Simulation summary

According to r2SCAN + harmonic transition-state theory, C migration by the interstitial mechanism in WN (Pm-3m) (on the way C takes a site of N and pushes that atom out, under 1 bar each of CH4 and H2, as if the solution stayed dilute and no compound formed) (remark: not checked against measurements; a lower path may have been missed; reaching this path from the most stable site may cost more; beyond the dilute limit, so only a formal value) has a log10 P (permeability in atoms/m/s, T = 800 °C) of -3.5.